Calculated properties

gaseous SbCl2(NiPr2)⁺, doublet, cation of: dichloro(diisopropylamido)antimony | ωB97X-D3(BJ) (remark: the ion is at best metastable) | Sb-Cl distance (center to ligand) 2.295 Å | Sb-N distance 2.153 Å | Cl-Sb-Cl angle 98 degrees | smallest Cl-Sb-N angle 90 degrees | largest Cl-Sb-N angle 91 degrees